According to HSE06 hybrid DFT, an interstitial tantalum atom in sapphire (Al2O3) (charge +1, spin 1, about S6 symmetry, nucleus: Al with 6 O at 1.82 to 2.01 Å, 2.87 Å from the atom with the most spin, mean of 6 alike) (remark: the isotropic part lacks core polarization) has a ²⁷Al isotropic hyperfine coupling constant of 2.12 MHz and an axial part b of the aluminum-27 hyperfine interaction (A∥ = A_iso + 2b) of 0.65 MHz.
At the r2SCAN meta-GGA level, an O vacancy holding one H (charge 0; with one electron trapped on metals) in amorphous InGaZnO_x (In/Ga/Zn molar ratio 3/1/1) (remark: not checked against measurements; a learned potential made the glass; such forms are almost never the stable ones; most sites may ionize in a larger cell; some sites aren't minima in HSE06; some sites have a separate and much higher structure than the next lower charge's) shows a site-averaged root-mean-square width of the overall ESR hyperfine envelope from In, Ga and H nuclei (12 sites) of 303.5 mT, a minimum standard deviation of the full EPR spectrum due to In, Ga and H hyperfine coupling among 12 sites of 100.6 mT, a second-moment width √M_2 of the whole EPR spectrum from In, Ga and H hyperfine couplings (highest of 12 sites) of 467.0 mT and a 1σ spread of ΔB_rms for the full ESR pattern from In, Ga and H hyperfine splittings (12 sites) of 143.4 mT.
At the PBEsol ΔSCF on r2SCAN+rVV10 geometries level, a Si atom (bonded to H and 2 N, and to O and Ru of the surface) of intact adsorbed SiH2(NMe2)2 on (0001) face of ruthenium with 25% of its hcp hollows filled by oxygen in a 2×2 superstructure (coverage 0.99 per nm²) (remark: its lab check passed, but had no case like this; at best metastable, as a reacted form is lower; a bond of the surface opens) shows a BE(Si 2p3/2) relative to the Fermi edge with single-line experimental calibration of 100.41 eV.
According to HISS, a carbon–vacancy defect pair (C_O–V_O) in low quartz (SiO2) (net spin 2 μB at charge 0 and 1 μB at charge -1) (remark: the spin is unsure; such values missed their lab check) has an E(q = 0, R_eq of q = -1) − E(q = 0, R_eq of q = 0) of 1.23 eV, a Huang–Rhys factor on the q = 0 potential energy surface, starting from the q = -1 structure of 19, an effective harmonic phonon energy of the q = 0 potential energy curve in the 0/-1 configuration coordinate diagram of 55 meV, an E(q = -1, R_eq of q = 0) − E(q = -1, R_eq of q = -1) of 1.24 eV, a Huang–Rhys factor on the q = -1 potential energy surface, starting from the q = 0 structure of 18 and an effective harmonic phonon energy of the q = -1 potential energy curve in the 0/-1 configuration coordinate diagram of 58 meV.